Simulation summary

bare Cu(111), surface Cu atom (bonded to 9 Cu, and to Br and Ge of the adsorbate; level with the adsorbate-free surface's top heavy atom; one of 2 alike) beside reacted GeBr4 (split into Br2Ge (on Cu) and 2 × Br (on Cu)), coverage 1.14 per nm² by r²SCAN on r²SCAN+rVV10 geometries (remark: other products may be lower) -> ground-state partial charge on Cu from Bader analysis 0.07 e, atoms-in-molecules (AIM) charge on Cu with the core vacancy present and its charge counted 0.58 e, initial-state Cu 2p3/2 CLS range over like atoms (max − min) 0.08 eV